Compound  Space group  Case  Method  Remark  Density of states within about 0.4 eV of the Fermi energy [states/eV per atom]
MoCrC2  P63/mmc  neutral Mo-on-Cr antisite, 32-atom cell  r2SCAN+rVV10  -  0.353
Ca1 Ge2 Pd2  I4/mmm  hafnium on the calcium site, substituted fraction x = 1/5  PBEsol  -  0.525
Mo1 S2 Se2 Ta1  P-6m2  tellurium on the selenium site, substituted fraction x = 1/8  LDA  doubtful  0.413
N4 P1 Sc5  R-3m  neutral missing scandium atom (site 3 of 3), supercell of 30 atoms  PBE  -  0.107